Calculated properties

At the DFT-r2SCAN level, Li2CdSiS4 (Pmn21, no. 31) (for T = 600 K) shows a lattice thermal conductivity of 2.3 W/(m·K), a phonon thermal conductivity of the isotopically pure crystal of 2.3 W/(m·K), a lattice thermal conductivity at a grain size of 100 nm of 1.4 W/(m·K), a lattice thermal diffusivity of 1.2 mm²/s, an isochoric heat capacity Cv of 1.92 MJ/(m³ K) and a heat-capacity-weighted anharmonic phonon linewidth as a percentage of frequency of 4.0.
At the r²SCAN with spin–orbit coupling level, holes in WO3 (Im-3) (remark: The undoped crystal's own electrons and holes change the coefficient by 10 μV/K or more up to 10¹⁹ per cm³ at 900 K, and the second set's often at heavier doping and lower temperature too. Those values, of which some even have their sign reversed, hang on the gap, and on giving electrons and holes the same relaxation time. r2SCAN usually makes a gap too narrow. HSE06 gives these bands a gap of 1.89 eV) shows a 300 K Seebeck coefficient when doped to 1e+18 carriers per cubic centimeter of 823 μV K⁻¹, a 300 K Seebeck coefficient when doped to 1e+19 carriers per cubic centimeter of 625 μV K⁻¹, a 300 K Seebeck coefficient when doped to 1e+20 carriers per cubic centimeter of 426 μV K⁻¹ and a 300 K Seebeck coefficient when doped to 1e+21 carriers per cubic centimeter of 228 μV K⁻¹.